Task: estimate the r²SCAN+U result for monoclinic CuCrF6 (P21/c, No. 14).
Answer: heat of formation -2.37 eV per atom

Task: estimate the r²SCAN+D3 result for (S2OF2)(SeF4) (P1).
Answer: cell volume per atom 17.7 Å3/atom

Q: What does r²SCAN give for tetragonal LaNi9Si2 (I41/amd, No. 141)?
A: The total magnetic moment per atom is 0.00 μ_B/atom.

Task: estimate the r²SCAN result for K4Na5Rh2O9 (P-1).
Answer: density 3.42 g/cm³, E_compound − E_competing phases 110 meV/atom and cohesive energy per atom 3.51 eV per atom

Q: What does GGA-PBE give for cubic RaB6 (Pm-3m, No. 221) (NM calculation)?
A: The density is 5.99 g/cm³ and the cohesive energy per atom is 5.88 eV per atom.

Q: What does r²SCAN give for triclinic BaAuF7 (P-1, No. 2)?
A: The heat of formation is -2.17 eV per atom.

Task: estimate the r²SCAN result for CsBa2NpO6 (Pc) (no spin).
Answer: cell volume per atom 19.0 Å3/atom

Task: estimate the r²SCAN+U result for tetragonal Li2MnSiO4 (I-4, No. 82).
Answer: total magnetic moment per atom 0.00 μ_B/atom

Task: estimate the r²SCAN result for SrMgPH (P4/nmm).
Answer: calculated direct band gap 2.04 eV

Q: What does GGA-PBE give for rhombohedral CsFe2O3Cl (R3m, No. 160)?
A: The heat of formation is -1.17 eV per atom.

Task: estimate the r²SCAN result for rhombohedral Lu2C (R-3m, No. 166).
Answer: total magnetic moment per atom 0.06 μ_B/atom

Q: What does HSE06 give for Sr2CeF8 (I-42m)?
A: The calculated band gap is 4.97 eV.

Q: What does r²SCAN+U give for FePO4·H2O (C2/c)?
A: The total magnetic moment per atom is 0.00 μ_B/atom.

Task: estimate the r²SCAN result for cation-ordered wurtzite Zn3WN4.
Answer: heat of formation -0.42 eV per atom

Task: estimate the r²SCAN+rVV10 result for rhombohedral BaHgTe2 (R-3m, No. 166).
Answer: total magnetic moment per atom 0.00 μ_B/atom

Q: What does r²SCAN give for monoclinic NaBiO2 (C2/c, No. 15)?
A: The total magnetic moment per atom is 0.00 μ_B/atom.

Q: What does GGA-PBEsol give for orthorhombic PdSn (Pnma, No. 62)?
A: The heat of formation is -0.56 eV per atom.

Experiment gives MnO (Fm-3m) an ordered moment of 4.58 μB (for Mn).
Task: estimate the r²SCAN result for orthorhombic MnO (Pmn21, No. 31).
Answer: largest atomic magnetic moment 3.86 Bohr magnetons, magnetization 0.00 T and magnetic energy difference ΔE = E_other − EFM (lowest-energy other order) -252 meV per magnetic atom

Q: What does r²SCAN+D4 give for SbSCl9 (R-3m)?
A: The cell volume per atom is 27.0 Å3/atom.

Q: What does r²SCAN give for orthorhombic Ba2LaCu2AuO7 (Pmmm, No. 47)?
A: The total magnetic moment per atom is 0.00 μ_B/atom.

Q: What does r²SCAN+rVV10 give for orthorhombic KTaS3 (Cmc21, No. 36)?
A: The density is 3.93 g/cm³ and the cohesive energy per atom is 4.99 eV per atom.

Q: What does GGA-PBE give for cubic HfMo (Pm-3m, No. 221)?
A: The density is 12.40 g/cm³, the E_compound − E_competing phases is 164 meV/atom, the cohesive energy per atom is 6.32 eV per atom and the electronic density of states at the Fermi level N(EF) is 1.92 per eV per atom.

Task: estimate the GGA-PBE result for trigonal Ta2CN2 (P-3m1, No. 164) (compare: mixture).
Answer: V_atom (PBE) 14.43 Å3/atom and PBE formation energy -0.614 eV per atom

Q: What does r²SCAN+U+V (U and V by linear response) give for monoclinic TcOF2 (Cc, No. 9) (element: Tc)?
A: The r2SCAN+U+V max. site moment is 1.43 Bohr magnetons.